Simulation summary

P21/c monoclinic phase of ZrO₂ with Tm dopants at 12.5% of cation sites and charge-neutralizing O vacancies at 3.12% of sites, 0 GPa, Zr₂₈Tm₄O₆₂ quasirandom supercell, single configuration; r²SCAN+rVV10; average Bader charge per Tm atom: 2.21 e; average Bader charge per Zr atom: 2.67 e; average Bader charge per O atom: -1.35 e